Simulation summary

| Crystal | Case | Theory | Remark | Gibbs energy barrier at 25 °C (largest rise from the reactants or any minimum reached first) [kJ/mol] | Log10 of the Eyring rate per bond in s⁻¹ (25 °C, 1 mol/L of preassociated etchant) |
|---|---|---|---|---|---|
| two-HF pathway for Si–O cleavage in the Si(OSiH3)(OH)2-OH model of SiO2 in aqueous solution | microsolvated by 3 additional H2O, c(preassociated etchant) = 1 mol/L, associative path | ωB97M-V/C-PCM//B3LYP-D4 | this method missed its lab check | 66.4 | 1.2 |